Computed values

r2SCAN with spin-orbit coupling predicts that In$_2$GeSe (I$\bar{4}$2d, tetragonal) (temperature: 300, doping: 20) has an n-type PF_max (300 K, τ = 10 fs) of 0.5 μW/(cm K²), a maximum n-type power factor along the best axis at 300 K (τ = 10 fs) of 0.5 μW/(cm K²), a hole conductivity effective mass m*$_c$ (p = 10²⁰ cm⁻³, T = 300 K) of 0.75 m₀, a p-type PF_max (300 K, τ = 10 fs) of 16.4 μW/(cm K²) and a peak thermoelectric power factor (PF) for holes along the most favourable axis at 300 K with a constant relaxation time of 10 fs of 17.0 μW/(cm K²).

r2SCAN with spin-orbit coupling predicts that Ag$_2$CdSnTeSe$_3$ (Cm, monoclinic) (temperature: 300, doping: 20) has an n-type PF_max (300 K, τ = 10 fs) of 0.7 μW/(cm K²), a maximum n-type power factor along the best axis at 300 K (τ = 10 fs) of 0.7 μW/(cm K²), a hole conductivity effective mass m*$_c$ (p = 10²⁰ cm⁻³, T = 300 K) of 0.58 m₀, a p-type PF_max (300 K, τ = 10 fs) of 6.1 μW/(cm K²) and a peak thermoelectric power factor (PF) for holes along the most favourable axis at 300 K with a constant relaxation time of 10 fs of 12.6 μW/(cm K²).